First-principles data

With HSE06+D3(BJ), we obtain for an O dangling bond (backed by one Si) with F in place of the O near the interface of amorphous SiO2 on monolayer MoS2 (1.5 Å into the amorphous SiO2 from interface 1) (remark: one site in one model; not checked against measurements) a passivation reaction energy (negative if exothermic) exchanging atoms with F2 molecules and O2 molecules (Fermi level at mid-gap of monolayer MoS2) of -2.65 eV.